one-shot HSE06 on r2SCAN+rVV10 orbitals and geometries run on freestanding Hf0.5Zr0.5O2 membrane with (101) faces and 6 cation layers, derived from the tetragonal P42/nmc polymorph, indexed on a 3.6 × 3.6 × 5.2 Å cell, Hf and Zr in alternate planes, bare, doped with 1 Ge for Hf per 45 Å² cell, dopants in the second cation layer (remark: the same calculation in r2SCAN+rVV10 missed its lab check) finished: segregation energy from the film's middle (negative if favorable) = -0.042 eV per Ge